crystal	case	functional	remark	Gibbs energy of reaction ΔrG (25 °C, all partial pressures 1 bar) [eV]	Gibbs energy of reaction ΔrG (400 °C, all partial pressures 1 bar) [eV]	Gibbs energy of reaction ΔrG (900 °C, all partial pressures 1 bar) [eV]
amorphous-phase LaAlO3	reaction La-O + H2 → La-H + H-O of one molecule with one La-O bond, at a representative 2.5 Å La–O bond, with the attacked La coordinated by 8 O, and the leaving O by 1 Al and 3 La at 92°, 98° and 104° to that bond	r2SCAN+rVV10	this method missed its lab check on reaction energies; a learned potential made the glass; other bonds change too; the search is unsure in glasses with a metal; includes a lasting rearrangement of the glass	2.10	2.60	3.26
densified glassy SiO2	reaction Si-O + HCl → Si-Cl + H-O of one molecule with one Si-O bond, for one 1.65 Å Si–O bond selected for low product energy, attacked Si coordinated by 4 O, leaving O by 2 Si, Si–O–Si angle 123°	r2SCAN+rVV10	this method missed its lab check on reaction energies; the glass is a bond-switching model	0.26	0.81	1.51
threefold-coordinated (sp²) amorphous BN	reaction B-N + H2S → B-SH + H-N of one molecule with one B-N bond, single reaction site chosen for low ETS and low E_product, 1.48 Å bond, first shell of attacked B: 3 N, of leaving N: 3 B, θ at N = 102° and 143° relative to the bond	r2SCAN+rVV10	this method missed its lab check on reaction energies; the glass is a bond-switching model; other bonds change too	-1.34	-0.69	0.13
non-crystalline SiCN hydrogenated to 21 at.% H (cell formula Si46N32C26H28)	reaction Si-C + H2 → Si-H + H-C of one molecule with one Si-C bond, for cleavage of one typical Si–C bond of length 1.96 Å, Si center bound to 3 N and 1 C, departing C bound to 4 Si, angles at C of 111°, 122° and 127° to the bond	r2SCAN+rVV10	this method missed its lab check on reaction energies; the glass is a bond-switching model; this glass's gap and easiest reactions may be those of defects	1.65	2.17	2.89